Calculated properties

## SnTe in Pnma, Nd on Sn's site, in the growth that favours it most
r2SCAN+rVV10 with HSE06 band edges results
energy of formation for net charge +1 with the electron chemical potential at the VBM: 0.14 eV
energy of formation for net charge 0 with the electron chemical potential at the VBM: 0.60 eV

## ordered Hg0.25Zn0.75Te in Pmn2_1, orthorhombic, Hg(Zn) defect, site 4b at 0.25 0.34 0.49, in the growth that favours it most
r2SCAN+rVV10 with HSE06 band edges results
energy of formation for net charge 0 with the electron chemical potential at the VBM: 0.07 eV

## BeCdGe2P4 in I-4, tetragonal, V(Cd) defect, in the growth that favours it most
r2SCAN with HSE06 band edges results
remark: further charges may be stable
energy of formation for net charge +1 with the electron chemical potential at the VBM: 1.69 eV
energy of formation for net charge 0 with the electron chemical potential at the VBM: 2.22 eV
energy of formation for net charge -2 with the electron chemical potential at the VBM: 3.50 eV

## HoAl3(BO3)4 in R32, Al on Ho's site, in the growth that favours it most
r2SCAN with HSE06 band edges results
energy of formation for net charge 0 with the electron chemical potential at the VBM: 1.93 eV
energy of formation for net charge -1 with the electron chemical potential at the VBM: 8.03 eV
energy of formation for net charge -2 with the electron chemical potential at the VBM: 14.77 eV

## KCuZrSe3 in Cmcm, orthorhombic, K(Cu) defect, in the growth that favours it most
r2SCAN with HSE06 band edges results
energy of formation for net charge 0 with the electron chemical potential at the VBM: 3.14 eV

## ordered Cd0.5Zn0.5Te in I-42d, tetragonal, Cd(Zn) defect, in the growth that favours it most
r2SCAN+rVV10 with HSE06 band edges results
energy of formation for net charge 0 with the electron chemical potential at the VBM: 0.07 eV

## Mg2ZnP2 in P3m1, trigonal, C(P) defect, site 1c at 2/3 1/3 0.13, in the growth that favours it most
r2SCAN with HSE06 band edges results
energy of formation for net charge 0 with the electron chemical potential at the VBM: 2.79 eV
energy of formation for net charge -1 with the electron chemical potential at the VBM: 2.81 eV

## rhombohedral WS2, Mo(W) defect, in the growth that favours it most
r2SCAN+rVV10 with HSE06 band edges results
remark: further charges may be stable
energy of formation for net charge 0 with the electron chemical potential at the VBM: -0.04 eV

## AgInGeTe4 in I-4, interstitial H, in the growth that favours it most
r2SCAN+rVV10 with HSE06 band edges results
energy of formation for net charge +1 with the electron chemical potential at the VBM: 0.99 eV
energy of formation for net charge 0 with the electron chemical potential at the VBM: 2.24 eV
energy of formation for net charge -1 with the electron chemical potential at the VBM: 2.66 eV

## Na8GeAs4 in Fd-3m, cubic, As(Ge) defect, in the growth that favours it most
r2SCAN with HSE06 band edges results
remark: further charges may be stable
energy of formation for net charge +1 with the electron chemical potential at the VBM: -0.04 eV

## 2H-WSe2, Mg(W) defect, in the growth that favours it most
r2SCAN+rVV10 with HSE06 band edges results
remark: further charges may be stable
energy of formation for net charge +2 with the electron chemical potential at the VBM: 4.04 eV
energy of formation for net charge +1 with the electron chemical potential at the VBM: 3.74 eV
energy of formation for net charge 0 with the electron chemical potential at the VBM: 3.53 eV
energy of formation for net charge -1 with the electron chemical potential at the VBM: 3.87 eV
energy of formation for net charge -2 with the electron chemical potential at the VBM: 4.94 eV

## SrTiO3 in Imma, orthorhombic, Ti(i) defect, in the growth that favours it most
r2SCAN with HSE06 band edges results
remark: further charges may be stable; By its imaginary polar vibration the perfect crystal would distort at 0 K, and these numbers are for the undistorted form
energy of formation for net charge +4 with the electron chemical potential at the VBM: -8.35 eV
energy of formation for net charge +3 with the electron chemical potential at the VBM: -5.71 eV